First-principles data

MACE-MPA-0 (machine-learned potential) predicts that Sc2ZnGeO6 (P-6m2) has an atomic volume of 11.7 Å³ per atom.
PBEsol predicts that ScAlO3 (Cm) (remark: doubtful) has a harmonic mean of the directional hole effective masses of 8.297 m₀.
rev-vdW-DF2 gives Li2O (Pn-3m) (remark: doubtful: the cell is unstable against strain in DFT) an elastic stiffness c11 of 45.42 GPa, an elastic stiffness c12 of 54.48 GPa and an elastic stiffness c44 of 31.25 GPa.
r2SCAN gives hexagonal WO3 (P6/mmm) a ΔE_f of -2.27 eV atom⁻¹. Experimentally, WO3 (P21/c) has a formation enthalpy of -201.45 kcal/mol (298 K, yellow form).